Simulation summary

Calculations on Mn3SiSe5 (C222) with r2SCAN+rVV10 yield a net spin moment of 0.00 Bohr magnetons per atom.
Calculations on Mg₁₁Mn₇Fe₂GaRhTiGe₇O₄₀ (R3m) with r2SCAN+U (remark: the magnetic order is undecided) yield a net spin moment of 0.21 Bohr magnetons per atom.
Calculations on TaVWCrAgAl (Amm2) with DFT (r2SCAN) yield a net spin moment of 0.21 Bohr magnetons per atom.
Calculations on LaNbO3 (P-1) with DFT (r2SCAN) yield a net spin moment of 0.00 Bohr magnetons per atom.
With DFT (r2SCAN), we obtain for Y₃AlN₄ (Pmc2₁) a net spin moment of 0.00 Bohr magnetons per atom.
Calculations on Hf₂GeN₄ (P2₁/m) with DFT (r2SCAN) yield a net spin moment of 0.00 Bohr magnetons per atom.
Calculations on NiMo₂O₄ (Cc) with r2SCAN+U yield a net spin moment of 0.00 Bohr magnetons per atom.
Calculations on NiCuSi₂ (Immm) with DFT (r2SCAN) yield a net spin moment of 0.00 Bohr magnetons per atom.
Calculations on VNi₃P₃ (Pbam) with r2SCAN+rVV10 yield a net spin moment of 0.00 Bohr magnetons per atom.
With DFT (r2SCAN), we obtain for BaFeSbSe4 (P21/c) a net spin moment of 0.00 Bohr magnetons per atom.
With DFT (r2SCAN), we obtain for CoMo₃S₈ (P3m1) (remark: the magnetic order is undecided) a net spin moment of 0.00 Bohr magnetons per atom.
Calculations on BaWC2 (Pbca) with r2SCAN+rVV10 yield a net spin moment of 0.00 Bohr magnetons per atom.
With DFT (r2SCAN), we obtain for LuCoIn₂ (Cmcm) a net spin moment of 0.00 Bohr magnetons per atom.
With HSEsol, we obtain for Cs₂RbNbSe₄ (P2₁/c) a net spin moment of 0.00 Bohr magnetons per atom.
Calculations on Mn₂AsTe (P-6m2) with DFT (r2SCAN) yield a net spin moment of 0.00 Bohr magnetons per atom.
Calculations on LaI₂ (I4/mmm) with DFT (r2SCAN) yield a net spin moment of 0.00 Bohr magnetons per atom.
Calculations on CaLaMgTaO₆ (R3) with DFT (r2SCAN) yield a net spin moment of 0.00 Bohr magnetons per atom.
Calculations on ZrB8 (Cm) with DFT (r2SCAN) yield a net spin moment of 0.00 Bohr magnetons per atom.
Calculations on InNbO₃ (P2₁/c) with DFT (r2SCAN) yield a net spin moment of 0.00 Bohr magnetons per atom.
With DFT (r2SCAN), we obtain for CaPbSb₂O₈ (Imm2) a net spin moment of 0.00 Bohr magnetons per atom.
Calculations on CdFe2Te4 (I-4) with r2SCAN+rVV10 yield a net spin moment of 0.00 Bohr magnetons per atom.
With DFT (r2SCAN), we obtain for ScZrN (P3m1) a net spin moment of 0.00 Bohr magnetons per atom.
Calculations on AgBi₂TaS₆ (Pmc2₁) with r2SCAN+rVV10 yield a net spin moment of 0.00 Bohr magnetons per atom.
With r2SCAN+rVV10, we obtain for RhPS (Pca21) a net spin moment of 0.00 Bohr magnetons per atom.
With HSEsol, we obtain for KNa2Sb (P-3m1) a net spin moment of 0.00 Bohr magnetons per atom.
Calculations on Pd2TiIn (Fm-3m) with DFT (r2SCAN) yield a net spin moment of 0.00 Bohr magnetons per atom.
With DFT (r2SCAN), we obtain for Sc₃B (P6₃/mmc) (remark: the magnetic order is undecided) a net spin moment of 0.31 Bohr magnetons per atom.
With r2SCAN+U, we obtain for CeMoO₃ (Pnma) (remark: the magnetic order is undecided) a net spin moment of 0.20 Bohr magnetons per atom.
Calculations on Li₄InO₂ (P-3m1) with DFT (r2SCAN) yield a net spin moment of 0.00 Bohr magnetons per atom.
With DFT (r2SCAN), we obtain for Ti₅C₂S (P6₃/mmc) a net spin moment of 0.00 Bohr magnetons per atom.
Calculations on LaAu₃S₃ (P2/c) with r2SCAN+rVV10 yield a net spin moment of 0.00 Bohr magnetons per atom.
Calculations on PbAu₂O₅ (Pmn2₁) with r2SCAN+rVV10 yield a net spin moment of 0.00 Bohr magnetons per atom.